* gas-phase dissociative electron attachment e⁻ + NiCp(allyl) → Ni(allyl)⁻ + Cp: PBE0-D3(BJ)//ωB97X-D3(BJ) (remark: not checked against measurements) minimum energy thermochemically required for the reaction at 0 K 3.04 eV
* reaction intermediate for Ga–As bond cleavage by OH⁻ in the GaAs cluster model Ga(OH)₂(H₂O)-AsH₂ in aqueous solution, 3 further explicit waters, etchant at 1 mol/L, hydrolysis; at this point: with the bond broken and no new group other than water on the metal: B3LYP-D4/C-PCM distance between the central Ga and the leaving As 4.159 Å
* a shorted capacitor of wurtzite AlN (0001) between C-ended TaC(111) electrodes, 8 cation planes thick, rock-salt TaC strained to fit the film, abrupt single-domain model, at the interface that the polarization points away from: r2SCAN+rVV10 (remark: not checked against measurements) interfacial separation (outermost film cations to first electrode plane) 2.03 Å, corrugation of the electrode plane nearest the film 0.00 Å, areal charge density σ of the nearer electrode half from Bader analysis 2.25 e/nm², mean QTAIM charge of the outermost N atoms in the film -1.98 e, height of the film's outermost N atom relative to its last cation plane 0.57 Å
* indium gallium zinc oxide (ZnInGaO₄) in R3m, #160, titanium-for-indium substitution (TiIn), ordered structure, charge state +1, phonon-carrier scattering neglected, defect concentration 1×10²⁰ cm⁻³, directionally averaged: PBEsol (partly with r2SCAN force constants) + T-matrix and Boltzmann transport (remark: the same calculation in r2SCAN missed its lab check on dopants that give free carriers; the change in the bonds probably reaches beyond the atoms calculated; the real, disordered material conducts heat much less well) lattice thermal conductivity at 300 K with defect scattering from the mass difference only 22.1 W/(m K)
* hydroxylated monoclinic HfO2(-111), with 2.3 terminal OH and 2.3 bridging OH per nm², C atom (bonded to 3 H and S) of intact adsorbed MeSO3H, coverage 0.76 per nm²: HSE06 ΔSCF on r2SCAN+rVV10 geometries (remark: its lab check passed, but had no case like this; at best metastable, as a reacted form is lower) C 1s binding energy (referenced to the vacuum level of the adsorbate-free surface, calibrated to one measured line) 292.33 eV
* a shorted capacitor of polar (Pca21) HfO2 (001) between N-ended ZrN(111) electrodes, 8 cation planes thick, rock-salt ZrN strained to fit the film, abrupt single-domain model, polarization counted from cubic fluorite, at the interface that the polarization points away from: r2SCAN+rVV10 (remark: not checked against measurements; the electrode is strained by up to 6.9%; an electrode reconstructed; the film reconstructed here) interfacial separation (outermost film cations to first electrode plane) 3.90 Å, corrugation of the electrode plane nearest the film 0.09 Å, areal charge density σ of the nearer electrode half from Bader analysis 3.15 e/nm², mean QTAIM charge of the outermost O atoms in the film -1.31 e, height of the film's outermost O atom relative to its last cation plane 1.25 Å
* the reaction CHNH* → CH* + NH* on Mo(110): rev-vdW-DF2 (remark: this method missed its lab check) reaction barrier measured from the adsorbed reactant 0.68 eV
* near-interface regular Al–O bond, a-Al₂O₃ on a-InGaZn₄O₇, 0.9 Å into the amorphous Al2O3 from interface 1, total charge 0, reaction: Al-O + H2 → Al-H + H-O: DFT (r2SCAN) (remark: one path at one site in one model; not checked against measurements) apparent activation energy relative to the separated neutral site and gas-phase H₂ 1.95 eV, energy of the final state with respect to the neutral site plus free H₂ 1.56 eV
* a 3-layer stack of H-MoTe2 in AbA CaC AbA stacking, sites lettered from the bottom, anions in capitals: optB86b-vdW (remark: not checked against measurements) van der Waals gap between the facing atomic planes of layers 1 and 2 from the bottom 3.450 Å, van der Waals gap between the facing atomic planes of layers 2 and 3 from the bottom 3.450 Å
* amorphous Si3N4 with 4.3 NH2 and 4.3 NH per nm², (dimethylamino)trimethylsilane adsorbed, 1.16 nm² cell: transition-state theory on HSE06-D3(BJ)//r2SCAN+rVV10 (remark: not checked against measurements; one patch of a glass that a learned potential made; the slab has a lower form) Arrhenius activation energy of molecular desorption at 250 °C 0.65 eV, log10 of the first-order rate constant for molecular desorption in s⁻¹ at 150 °C 10.0, log10 of the first-order rate constant for molecular desorption in s⁻¹ at 250 °C 11.5, log10 of the first-order rate constant for molecular desorption in s⁻¹ at 350 °C 12.5
* amorphous TiO₂ with 4.1×10¹⁴ OH/cm², reaction C4H9S* + H* → BuSH at a full inhibitor layer of butanethiol (bound by BuSH + OH* → C4H9S* + H2O; 2.7 per nm²), 1.46 nm² supercell: transition-state theory on ωB97M-V//r2SCAN+rVV10 (remark: r2SCAN+rVV10 missed its lab check on layers' densities and losses; a higher saddle may lie on the way; one patch of a glass that a learned potential made; the reference surface relaxed to a lower form) Arrhenius activation energy of the forward reaction at 250 °C 0.96 eV, log10 of the forward rate constant in s⁻¹ at 250 °C 3.5, log10 of the reverse rate constant in s⁻¹ at 250 °C 0.0
* oxygen vacancy in 1:3:2 amorphous In-Ga-Zn oxide (In:Ga:Zn cation ratio), EF at CBM, ½O₂ as reference state, 168-atom structure no. 8: hybrid DFT (HSE06) (remark: a learned potential made the glass; not checked against measurements) E_form,min + E_mig (long-range), charge +2 4.37 eV
* fully passivated Ge(100)-2×1 with one OH on each dimer atom along one side of the row and one H on each along the other, band of the bend of OH bonded to Ge (2 modes per cell) at the reacting site after the step O-H* + MoO2Cl2 → O-MoO2Cl* + HCl, cell area 1.3 nm²: r2SCAN+rVV10 (remark: not checked against measurements; this method's intensities are noisy on Si and Ge, and weak ones by twofold or more; the product may have lower forms) infrared intensity I⊥ (per cell, field perpendicular to the surface plane) 30 km/mol
* bare (-111) surface of the monoclinic polymorph of ZrO₂, ordered monolayer of the alcohol C12H26O (R-OH → RO* + H*, R = dodecyl, H* on a surface anion), molecules packed at 4.51 per nm², 2 to a cell: rev-vdW-DF2 (remark: protons moved, so the layer isn't quite the equation's product) number of gauche torsions along the tails, Ng 0 per cell, mean number of adsorbate–substrate bonds 1 per molecule, mean d(O_mol–Zr_surf) 2.20 Å
* Al(OEt)3 adsorbed on hydroxylated α-Al2O3(0001), with 15.3 bridging OH per nm², intact molecule, surface coverage 0.73 nm^-2: HSE06-D3//r2SCAN+rVV10 (remark: not checked against measurements; counts from the monomer, though the vapour can be largely dimers) E_slab+ads − E_slab − E_ads,free -3.00 eV
* α-cristobalite SiO2(101) with 4.9 single silanols per nm², Ga atom (in C2H6GaO3; bonded to 2 C, and to 2 O of the surface) of the adsorbed product of the step O-GaMe2* + O3 → O-GaMe(CH2-OOOH)* (earlier: GaMe3 binds at O-H and loses Me as CH4), coverage 0.61 per nm²: r2SCAN on r2SCAN+rVV10 geometries (remark: the product may have lower forms) atoms-in-molecules (AIM) charge on Ga in the ground state 1.49 e, Bader charge on Ga in the core-hole state, including the charge of the hole 1.80 e, screening electrons gained by the adsorbate with the core hole (Bader count, which overstates charge transfer) 0.21